{"formula": "H interstitial near the SiO2/4H-SiC(1-100) interface", "case": "5.6 Å into the 4H-SiC from interface 2, bonded to 1 C at charge +1, bonded to 4 Si at charge -1, Fermi level at the VBM of 4H-SiC, against H2 molecules", "xc": "HSE06", "remark": "one site in one model; not checked against measurements", "formation energy (charge +1) [eV]": 0.63, "formation energy (charge 0) [eV]": 3.01, "formation energy (charge -1) [eV]": 4.16}
{"formula": "Ir(acac)(CO) adsorbed on the Ir(100) surface", "case": "acac: acetylacetonate", "xc": "r2SCAN+rVV10//rev-vdW-DF2", "remark": "the same calculation in rev-vdW-DF2 missed its lab check", "formation energy (against Ir(s), CH4(g), H2O(g) and H2(g)) [eV]": 5.46}